With r²SCAN+rVV10, we obtain for SiHCl3 adsorbed on the clean Pd(111) surface (associative (non-dissociative) adsorption at 0.95 nm⁻²) (remark: at best metastable, as a reacted form is lower in r2SCAN+rVV10) a shortest bond from adsorbate Cl to surface Pd of 2.82 Å, a largest change in Si-Cl bond length on adsorption of 0.007 Å and a largest change in Si-H bond length on adsorption of 0.000 Å.